Computed values

* SnGeTe2, sheet, +2% biaxial strain in its plane: DFT-PBEsol electron band mass 0.11 mₑ